| Formula | System | Theory | Remark | Initial-state O 1s core-level shift (CLS) from the mean O binding energy in the defect-free film [eV] | O 1s BE shift (initial state only, same atom, defective minus pristine) [eV] |
|---|---|---|---|---|---|
| melt-quenched amorphous InGaZnO4 (quench rate 3 K/ps) | O atom (bonded to 2 In and 1 Ga; 2.80 Å from the defect) at an O vacancy (charge +2; the missing O was bonded to 1 In, 1 Ga and 1 Zn; nearest metals Zn at 2.2 Å, Ga at 2.5 Å, In at 2.7 Å, Ga at 3.2 Å and In at 3.4 Å) | r²SCAN | not checked against measurements; a learned potential made the glass; without the cell's charged background, about 0.2 eV higher per unit of positive charge; with the core hole its sign may differ | 0.11 | 0.07 |